Calculated properties

According to DFT-PBEsol, a 2D slab of Zr2Sn2SeS7 has a mixing energy relative to isostructural ZrSnS4 and ZrSnSe4 sheets of -4.585 meV per atom.